Calculated properties

We ran DFT (LDA) on C$_{2}$Cl$_{16}$Si$_{6}$ (P-1, No. 2) (under an applied pressure of 3 GPa) and found that its calculated E$_{g}$^dir is 4.196 eV. We ran HSE06+D3 on SnPtS$_{4}$ (P-3m1, No. 164) and found that its calculated energy band gap is 1.32 eV. We ran DFT-PBEsol on Mo$_{2}$Ru$_{7}$Co$_{3}$ (Pm, No. 6) and found that its electronic density of states near the Fermi level (within about 0.4 eV) is 0.916 states/eV per atom, its spin polarisation in the vicinity of the Fermi level is -0.49 % and its maximum site-projected spin moment is 0.520 μ_B. We ran r²SCAN+rVV10 on Hg$_{4}$SnS$_{4}$Te (R3m, No. 160) and found that its E$_{f}$ is -0.18 eV per atom. When Rh5CuGa4 (P4/mmm) is calculated with PET-OMat-S (machine-learned potential), the lowest q = 0 optical phonon frequency ν$_{opt}$ (minus sign if imaginary) is 53.35 cm⁻¹. We ran MS1 on C2H6S6 (P21/c) and found that its orientationally averaged effective hole mass (harmonic average) is 3.104 m₀. We ran DFT-r2SCAN on copper chromium disulfide (P6$_{3}$/mmc, No. 194) and found that its magnetic moment is 0.75 μ_B/atom. We ran OFR2 on Co$_{2}$AuAl$_{4}$ (Imm2, No. 44) and found that its electronic density of states near the Fermi level (within about 0.2 eV) is 0.491 states/eV per atom. We ran r²SCAN+D4 on C$_{26}$H$_{16}$Te$_{2}$ (P2/c, No. 13) and found that its E$_{f}$ is 0.04 eV per atom. We ran DFT-PBEsol on TaV2Ge2 (P4/mbm) (+2% uniaxial strain along [100]) and found that its V/N is 14.6 Å^3/atom. We ran DFT-PBEsol on Pb2Hg2ZnSe5 (I-4m2) and found that its V/N is 31.1 Å^3/atom. We ran PBEsol+DMFT on Pb2CoPO6 (Fm-3m) and found that its largest long-lived d-shell local moment in the paramagnetic state is 3.763 μ_B and its maximum short-time (τ = 0) d-shell moment is 3.791 μ_B. We ran OFR2 on TiCo3Pt5 (Imm2) (remark: doubtful: it includes the strain energy of another functional's geometry) and found that its E$_{f}$ is -0.35 eV per atom. When TaTiNbMo3 (P2/m) is calculated with TM, the electronic density of states near the Fermi level (within about 0.4 eV) is 0.986 states/eV per atom. When LaNiAl (C2/m, No. 12) (shear strain of +3.38% between the [010] and [100] directions) is calculated with DFT-HSE06, the electronic density of states near the Fermi level (within about 0.2 eV) is 0.378 states/eV per atom, the total energy per atom referenced to zero strain is 3.938 meV atom⁻¹ and the shearing stress is 1.786 GPa. When AlScPt$_{2}$Ga$_{2}$ (P-3m1, No. 164) is calculated with r²SCAN-L, the electronic density of states near the Fermi level (within about 0.2 eV) is 0.414 states/eV per atom. When Ga$_{5}$NPAs$_{3}$ (Cm, No. 8) is calculated with DFT-r2SCAN, the E$_{f}$ is -0.38 eV per atom. When indium trifluoride (R-3c, No. 167) (-3% isotropic strain within the (0001) plane) is calculated with PBE0@PBE, the calculated energy band gap is 7.18 eV. As measured, unstrained InF3 (R-3c) has a band gap of 8.2 eV. When SiBi$_{4}$Te$_{7}$ (P-3m1, No. 164) is calculated with rev-vdW-DF2, the calculated E$_{g}$^dir is 0.373 eV. When AgCrTe$_{2}$ (R-3m, No. 166) is calculated with PBEsol+DMFT, the calculated energy band gap is 0.00 eV. When Mg2TiSiN4 (Pm) is calculated with DFT-r2SCAN, the V/N is 11.5 Å^3/atom. When LaRhGa4Si2 (P4/mmm) is calculated with r²SCAN+SOC, the electronic density of states near the Fermi level (within about 0.2 eV) is 0.327 states/eV per atom. We ran MACE-MPA-0 (machine-learned potential) on Zr$_{2}$PtCo (P2$_{1}$/m, No. 11) and found that its Hill shear modulus is 41.24 GPa, its E$_{Hill}$ is 112.9 GPa, its Hill-averaged Poisson ratio is 0.369, its aggregate compressional wave velocity V$_{P}$ is 4.432 km s⁻¹, its v$_{t}$ (polycrystal) is 2.018 km s⁻¹ and its Debye temperature (elastic) is 258.9 K. When Mn$_{2}$Ir$_{2}$Co$_{2}$GaSi (P-4m2, No. 115) ((001)-plane biaxial strain: +1.5%, cell clamped out of plane) is calculated with HISS, the calculated energy band gap is 0.00 eV. When MnCo5Sb (P4/mmm) is calculated with DFT-r2SCAN (remark: doubtful: it relaxed to a cell whose proportions differ from the given one's by over 8%), the calculated energy band gap is 0.00 eV. When TaMoRuNi$_{5}$ (Pmm2, No. 25) is calculated with DFT-PBEsol, the electronic density of states near the Fermi level (within about 0.2 eV) is 1.168 states/eV per atom. When ZnBi$_{2}$O$_{6}$ (Pnnm, No. 58) is calculated with DFT-HSE06, the calculated E$_{g}$^dir is 1.255 eV and the optical transition energy (median) is 4.605 eV. In the lab, ZnBi2O6 (P42/mnm) shows a band gap of 1.8 eV (approximate, n-type conductor). When YCuAl$_{4}$Ge$_{2}$ (R-3m, No. 166) is calculated with MACE-MPA-0 (machine-learned potential), the E$_{f}$ is -0.35 eV per atom. We ran BEEF-vdW on La3InO (Pm-3m) (on the lattice of Gd3InO) and found that its calculated energy band gap is 0.00 eV. Experimentally, unstrained La3InO (perovskite, Pm-3m) has a band gap of 0 eV (a metal, no gap). We ran DFT-r2SCAN on Cd$_{3}$Be$_{5}$Se$_{4}$Te$_{4}$ (R3m, No. 160) and found that its average electron effective mass is 0.20 m₀. When LaScAl2O6 (Imm2) is calculated with DFT-r2SCAN, the average electron effective mass is 1.63 m₀. We ran DFT-PBEsol on FeB-type manganese monoboride (-1.5% [010] uniaxial strain) and found that its magnetic moment is 0.88 μ_B/atom. In experiments on unstrained MnB (Pnma), the saturation moment per atom is 0.96 μB.